Compound; Space group; System; Theory; Remark; Calculated direct gap E_g,dir [eV]
SrMgGe; Pnma; cell parameters taken from SrMgSi; DFT-HSE06; -; 0.439
AgZnGaSe3; Cm; -; optB86b-vdW; doubtful: the gap is so narrow that the bands may be crossed or inverted; 0.080